First-principles data

1. Ti3Cu2C2 (R-3m), (0001) surface, slab: large: r2SCAN E$_{ad}$ of H using r²SCAN -0.28 eV, E$_{ad}$ of Cl using r²SCAN -1.92 eV, r2SCAN adsorption energy of H relative to that of Cl 1.64 eV
2. TlV8Se14S2 (Pm), (001) surface: r2SCAN E$_{ad}$ of H using r²SCAN -0.35 eV, E$_{ads}$ of OH (r2SCAN) 0.81 eV
3. BiMg$_3$Pd$_2$Rh$_2$ (P4/nmm), (001) face: r2SCAN E$_{ad}$ of H using r²SCAN -0.65 eV
4. WPt3 (P2/m), (001) surface, slab: large: r2SCAN E$_{ad}$ of H using r²SCAN -0.03 eV, E$_{ads}$ of OH (r2SCAN) 0.70 eV, r2SCAN adsorption energy of H relative to that of OH -0.73 eV
5. Ti5Pt2B8 (P-3m1), (0001) surface, slab: large: r2SCAN E$_{ad}$ of H using r²SCAN -0.14 eV, E$_{ads}$ of OH (r2SCAN) 0.72 eV, r2SCAN adsorption energy of H relative to that of OH -0.87 eV
6. Mg2Ni3Si (P4132), slab: large: r2SCAN E$_{ad}$ of H using r²SCAN -1.05 eV
7. Pt$_9$Sc$_5$Si$_7$ (P$\bar{6}$), (21$\bar{3}$1) face: r2SCAN E$_{ad}$ of H using r²SCAN -0.73 eV, E$_{ads}$ of CO (r2SCAN) -1.66 eV, r2SCAN adsorption energy of H relative to that of CO 0.93 eV
8. GaNi$_2$Si (P2$_1$), slab: large: r2SCAN (remark: −0.37 eV on another face) E$_{ad}$ of H using r²SCAN -0.14 eV